Crystal; System; Theory; Remark; Initial-state Zn 1s binding-energy shift (relative to its element's mean in the defect-free film) [eV]; Initial-state Zn 1s binding-energy shift (relative to the same atom without the defect) [eV]
InGaZnO4 with an amorphous structure; "Zn atom (bonded to 3 O; to 4 O without the defect; 2.60 Å from the defect) at an O vacancy (charge 0; the missing O was bonded to 1 Ga and 3 Zn; nearest metals Ga at 1.5 Å, Zn at 1.5 Å, Zn at 2.6 Å, Zn at 2.7 Å and Ga at 3.6 Å)"; r²SCAN; "not checked against measurements; a learned potential made the glass; with the core hole its sign may differ"; 0.70; 0.57
amorphous InGaZnO_x (In/Ga/Zn molar ratio 5/1/6); "Zn atom (bonded to 4 O; 2.51 Å from the defect) at interstitial H (charge +1; as a hydroxyl; nearest metals Zn at 2.5 Å, In at 2.6 Å, In at 2.7 Å, In at 3.1 Å and Ga at 3.2 Å)"; r²SCAN; "not checked against measurements; a learned potential made the glass; without the cell's charged background, about 0.2 eV higher per unit of positive charge; with the core hole its sign may differ"; 0.00; 0.18